Simulation summary

crystal & theory & result \\
\hline
Fd-3m LuIr2(110) on Pna21 MgSiN2(010) & r²SCAN+rVV10 & shortest distance across 2.04 Å; interface dipole 0.589 eV \\
BeTe (110) covered by Bi & r2SCAN & interface energy 0.641 J/m² \\